Crystal	Case	Theory	Remark	Vibrational frequency ν_min of Br (lowest of 3 modes, fixed host) [1/cm]	Second-highest of the three vibrational frequencies of Br in the frozen host [1/cm]	Highest of the three local vibrational mode (LVM) frequencies of Br in the frozen host [1/cm]
additional Br atom in a-Ru50Ta50	in one cell, at the highest saddle of the easiest endless path, with nearby atoms Ru 2.33, Ta 2.39, Ta 2.50, Ru 2.61, Ru 2.71, Ta 2.74, Ta 2.77, Ta 2.85 Å away	DFT-r2SCAN	a learned potential made the glass; no mode is imaginary here, as the unstable one also moves the host	67	190	313